Computed values

Compound, Symmetry, System, experiment, Functional, Elastic Debye temperature [K]
ordered Ga₀.₅In₀.₅N, P4̄m2, -, -, PBEsol, 466.0
AlN, -, at 3 GPa, "AlN (wurtzite, P63mc) at ambient pressure: Debye temperature 1150 K", PBEsol, 915.6
CdTe, Cmc2₁, -, "CdTe (F-43m): Debye temperature 160.8 K (from elastic constants, limit T to 0 K)", PET-OMAD-S (machine-learned potential), 154.3
YAlN₂, P3m1, -, -, PBEsol, 438.4
TiMo₂, I4/mmm, -, -, PBEsol, 442.8
ZrScN₂, Pmmn, 2 + 2 superlattice, -, r2SCAN, 801.0
wurtzite SiGe, P63mc, +3.6% biaxial strain in the (0001) plane, -, PBEsol, 428.7
hcp Y, P63/mmc, at 4 GPa, "Y (P63/mmc) at ambient pressure: Debye temperature 268 K (calorimetric, low-temperature specific heat)", PBEsol, 249.6
TiW2, P-3m1, -, -, PBEsol, 326.0
D022 TaGa₃, -, -, -, PBEsol, 381.6
YAuGa, P6₃/mmc, -, -, PBEsol, 282.7
ordered Si₀.₅Sn₀.₅, P6̄m2, +1.5% biaxial strain in the (0001) plane, -, PBEsol, 307.2